DFT results

We ran DFT (r2SCAN) on the V_Ta–F complex in tetragonal Ta4N5 (space group No. 87) (F next to 2 Ta and 3 N) and found that its vibrational energy ħω of F in the fixed host (lowest of three modes) is 34 meV, its vibrational energy ħω of F in the fixed host (middle of three modes) is 59 meV and its vibrational energy ħω of F in the fixed host (highest of three modes) is 65 meV.
We ran DFT (r2SCAN) on the point defect F_{i} in hexagonal osmium (space group No. 194) (most stable site, F next to 4 Os) and found that its vibrational energy ħω of F in the fixed host (lowest of three modes) is 64 meV, its vibrational energy ħω of F in the fixed host (middle of three modes) is 64 meV and its vibrational energy ħω of F in the fixed host (highest of three modes) is 84 meV.